First-principles data

* CoTaGe in No. 62: r2SCAN formation energy -0.36 eV per atom
* PdTlAs in C2/m: r2SCAN average volume per atom 23.9 A^3/atom
* Ta$_2$Mn$_2$Mg$_2$O$_9$ in No. 165, gap: HSE06, wavelength: 589, thickness: 500: r2SCAN theoretical Kane energy at the minimum direct band gap 0.00 eV
* Ta$_3$HfC$_2$ in No. 164: r2SCAN bulk elastic modulus 233 GPa
* BiKO$_2$ in No. 15, (010) face: the study of adsorption in HSE06+D4 (starting from r2SCAN+rVV10's structures) CO adsorption energy (HSE06+D4) -0.49 eV
* RbPrB12 in Fm-3m: r2SCAN (remark: 4f moments left out) magnetization M 0.00 Bohr magnetons per atom
* Sn$_8$GeS$_8$C$_7$N$_8$F$_8$ in No. 8, nonmagnetic calculation: HSE06+D3 theoretical E$_g$ (direct) 3.08 eV, density 3.44 g cm⁻³
* TiFe$_8$Mn$_7$La$_8$Ca$_8$O$_{48}$ in No. 1: r2SCAN+U average volume per atom 11.4 A^3/atom